Calculated properties

Pb5Se4Te [R-3m] by DFT-LDA (remark: doubtful: it includes the strain energy of another functional's geometry) -> E_f -0.55 eV per atom
YTi₂Ru₃ [P4/mmm] by r2SCAN meta-GGA -> mean atomic volume 16.0 A^3/atom
SrZn₂P₂ [P3̄m1] by SevenNet-0 (machine-learned potential) -> mean atomic volume 20.9 A^3/atom
Mg₂AgZn₂Hg [C2/m] by HISS -> N(E) within ~0.2 eV of E_F 0.220 states/eV per atom
HgIn₄Sb₄Se [R3m], on the lattice of HgIn4As4Se by r2SCAN meta-GGA -> ⟨d_NN⟩ 2.627 Å, ⟨d⟩ from the Sb site to its 4 NNs 2.666 Å
In₂O₃ [Pbcn], +1.5% uniaxial strain along [010], other dimensions held by HSE06 hybrid DFT -> calculated bandgap 2.36 eV; vs experimental value: unstrained In2O3 (Ia-3): band gap 2.6 eV (298 K, indirect)
AuZn [P6̄m2], on the lattice of AuAl by HSE12s (remark: doubtful) -> avg. Fermi velocity v_F 11.38 10⁵ m/s
Mo₂P₃ [P6̄m2], +1.5% biaxial strain in the (0001) plane by HSE06 hybrid DFT -> mean atomic volume 15.6 A^3/atom